We ran DFT (r2SCAN) on an O vacancy with added H near the interface of Al2O3 on In-terminated InAs(001) (0.4 Å into the amorphous Al2O3 from interface 1, the upper cation-terminated (001) face of InAs against Al2O3) (remark: one site in one model; one charge is only metastable; the same calculation in HSE06 missed its lab check) and found that its 0/-1 CTL relative to the InAs VBM is 0.82 eV.